Calculated properties

AcBO₃ [Pnma, orthorhombic] | r²SCAN | ΔHf -3.37 eV atom⁻¹
HoMnTeO₆ [C2/c, monoclinic] | HSE (remark: 4f levels left out) | calculated electronic band gap 3.18 eV
Ca2Zn5Si3 [P-4m2] | r²SCAN | per-atom electron population of the occupied Zn(3d) states 10 | DOS-weighted average of E − EF over occupied Zn 3d states -7.55 eV | per-atom electron population of the occupied Si(3p) states 3.4 | DOS-weighted average of E − EF over occupied Si 3p states -4.01 eV
MgZn₃(CO₃)₄ [R3̄, rhombohedral] | r²SCAN | energy separation between the two highest valence bands 0.03 eV
La2RhZn3Ge4 [P-4m2] | r²SCAN | mean net atomic charge of La from Bader analysis 1.52 e | mean net atomic charge of Rh from Bader analysis -0.82 e | mean net atomic charge of Zn from Bader analysis 0.02 e | mean net atomic charge of Ge from Bader analysis -0.57 e
MgHfAuIn [P4mm] | r²SCAN | density of states at the Fermi energy 0.47 per eV per atom
Cs₂Ru(NO)(C₂O₄)Cl₃ [P1̄, triclinic] | r²SCAN shifted to the HSE06 gap | index of refraction at 589 nm for light polarized 43° from the c-axis 1.72 | index of refraction at 589 nm approximately perpendicular to the bc-plane 1.75 | refractive index n at 41° from [010] (λ = 589 nm) 2.07
MgTi2FeIr2Al2 [P-4m2] | r²SCAN | Ti 3d projected DOS at the Fermi level (states/eV per Ti atom) 0.50 | Fe 3d projected DOS at the Fermi level (states/eV per Fe atom) 1.38 | Ir 5d projected DOS at the Fermi level (states/eV per Ir atom) 0.29 | Al 3p projected DOS at the Fermi level (states/eV per Al atom) 0.23
Cr₄VTe₈ [P3̄m1, trigonal] | r²SCAN+rVV10 | average Bader volume of Cr 12.2 Å³ | average Bader volume of V 11.7 Å³ | average Bader volume of Te 33.5 Å³
KLiNpBr5 [C2/c] | HSE | calculated direct gap Eg^dir 3.62 eV
BaEuMgSb₂ [Cmc2₁, orthorhombic] | r²SCAN+rVV10 | B/G 1.53 | speed of sound (longitudinal) 3.51 km/s | transverse wave speed cT 2.07 km/s | Debye-averaged speed of sound 2.30 km/s | Debye temperature (ΘD) 211 K | lower limit of lattice thermal conductivity 0.41 W m-1 K-1
Y6Ge2AsS3 [C2/m] | r²SCAN | average Bader volume of Y 15.7 Å³ | average Bader volume of Ge 33.3 Å³ | average Bader volume of As 32.5 Å³ | average Bader volume of S 29.3 Å³